Calculated properties

Formula; Symmetry; Functional; Formation energy from the elements [eV atom⁻¹]; observed
K2MgZn3F12; R-3m; r2SCAN meta-GGA; -2.62; -
Cu6AgSn; P-6m2; r2SCAN meta-GGA; 0.06; -
RbGdHgSe3; Cmcm; r2SCAN+rVV10; -1.42; -
(AsCl4)(AsF6); P4/n; r2SCAN+rVV10; -1.69; -
Ag3Zn8Ga2; R-3m; r2SCAN meta-GGA; 0.07; -
Sr2In4Ga3Al; P-4m2; r2SCAN meta-GGA; -0.39; -
Ba3Fe2TiO9; P6_3mc; r2SCAN+U; -2.60; -
NaCuBr4; P2_1/c; r2SCAN+rVV10; -0.75; -
Sr2Cu2Zn3; C2/m; r2SCAN meta-GGA; -0.17; -
Sc4MgCu3; Pmmm; r2SCAN meta-GGA; -0.16; -
Fe14ZnAl; P4/mmm; r2SCAN meta-GGA; -0.04; -
Ca3Mn2Cu2As4; P-3m1; r2SCAN meta-GGA; -0.93; -
Ca3Pd2In3Ge; P-62m; r2SCAN meta-GGA; -0.65; -
La6Pt2AsSe3; C2/m; r2SCAN+rVV10; -1.81; -
NaMn2Mo2O10H3; C2/m; r2SCAN+U; -1.85; -
Na2CrO4·4H2O; P2_1/c; r2SCAN meta-GGA; -1.42; Na2CrO4(H2O)4 (phase not stated): formation enthalpy = -601.3 kcal/mol, or -1.372 eV/atom (298 K)
CsKSiSeS2; C2/m; r2SCAN+rVV10; -1.28; -
CaLa2RuO6; P2_1/c; r2SCAN meta-GGA; -2.90; -
Ba5CaGa4; C2/m; r2SCAN meta-GGA; -0.35; -
UTiO5; C2/c; r2SCAN meta-GGA; -3.29; -
C-type GaP3O9; -; r2SCAN meta-GGA; -2.29; -
Li4CaN2; I41/amd; r2SCAN meta-GGA; -0.59; -
KH4F5; I41/a; r2SCAN meta-GGA; -2.00; -
Cs2Cu2P6O18·8H2O; P-1; r2SCAN meta-GGA; -1.65; -